First-principles data

formula; symmetry; case; functional; result
PdSc; Cmcm, #63; (001) slab, 8.9 Å slab; MS-PBEl; DOS within ~0.2 eV of E_F 0.852 states/eV per atom
ordered Ag₂Te₁.₅Se₀.₅S; Cm, #8; -; r2SCAN; "mean nearest-neighbour (NN) separation for tellurium 2.477 Å; mean nearest-neighbour (NN) separation for selenium 2.567 Å"
LiMgPdSn; F4̄3m, #216; (110) slab, 4.5 Å slab; r2SCAN; DOS within ~0.2 eV of E_F 0.426 states/eV per atom
chalcopyrite AgInTe₂; -; substitutional Rh impurity at the Ag site (Rh_Ag), 1 out of 10; r2SCAN; substitutional energy 1.27 eV